crystal; case; theory; remark; decades of uptake selectivity, TiN(100) over HfO2, at 150 °C; decades of uptake selectivity, TiN(100) over HfO2, at 250 °C
uncovered TiN(100) compared with amorphous HfO2 having an OH density of 6.7 nm⁻²; "initial uptake of tetrakis(dimethylamido)hafnium after the inhibitor 3-hexyne (100 Pa; a layer with a one-molecule gap in each cell wherever it stays), partial pressure of the precursor: 10 Pa"; transition-state theory on rev-vdW-DF2//r2SCAN+rVV10 (no better than guessing on published processes); "this method missed its lab check on sticking probabilities; first steps on ideal surfaces, not a film's selectivity; one patch of a glass that a learned potential made; this approach missed its lab check on selectivity"; 0.0; 0.0